- tin(IV) oxide, thin (100)-oriented layer, film thickness ~11 Å: PBEsol ionization potential 7.28 eV
- 3C-carborundum in F-43m, (110) surface, H-capped slab of thickness 9.2 Å: WC electron affinity χ 3.11 eV
- hexagonal Na3Bi in P63/mmc, (0001) surface, 19.3 Å film: WC electron affinity χ 2.75 eV
- ZrBr3 in P63/mcm, neutral Br vacancy, 24-atom cell: PBE+D3(BJ) (remark: doubtful) density of states N(E) averaged over approximately E_F ± 0.4 eV 0.431 states/eV per atom
- ordered Mg0.4Hg0.4Zn0.2Te in Cm: PBE0@PBE calculated band gap E_g 2.15 eV
- ordered TiPtGe0.5Si0.5 in R3m, (11-20) surface, 6.2 Å thick: PBE calculated band gap E_g 0.00 eV
- TiVGe4 in F222: PBEsol (remark: doubtful: it includes the strain energy of another functional's geometry) heat of formation -0.37 eV per atom
- MgBi, (11-20) film, about 9 Å thick, with Zn for the outermost Mg: PBE density of states N(E) averaged over approximately E_F ± 0.2 eV 0.315 states/eV per atom
- ordered W0.5Mo0.5Si in P-3m1, (10-10) surface, 10.7 Å thick: PET-OMAD-S (machine-learned potential) specific surface energy 2.29 J/m^2
- YScAl2O6 in R3: rSCAN conduction-band effective mass 0.84 m₀
- TiNiSi in P4/nmm, (001) surface, 6.2 Å thick: PBEsol (remark: doubtful) density of states N(E) averaged over approximately E_F ± 0.2 eV 0.523 states/eV per atom
- vacancy-ordered double perovskite Rb2WCl6 in Fm-3m, (111) surface, 22.7 Å film: PET-OMAD-S (machine-learned potential) specific surface energy 0.08 J/m^2
- In2Ga2AlSb5 in R3m, Ge substituting for Al, 1 in 4: r2SCAN+D3(BJ)-ATM (remark: doubtful: it includes the strain energy of another functional's geometry) ΔE_sub 1.14 eV
- ordered InTe0.5Se0.5 in Cm, two-dimensional (2D) nanosheet, 2 layers thick: rev-vdW-DF2 electron affinity χ 4.67 eV
- KPd2O3 in R-3m, nitrogen incorporated on the oxygen sublattice, 1 of 12 replaced: PBE lattice parameter a 6.215 Å, cell parameter along the c axis 18.61 Å, avg. dopant–NN distance (3 neighbors) 1.983 Å, ΔV/V (per-atom volumes) 0.154 %
- CaZn3Cu2 in Cmmm: PBEsol density of states N(E) averaged over approximately E_F ± 0.4 eV 0.396 states/eV per atom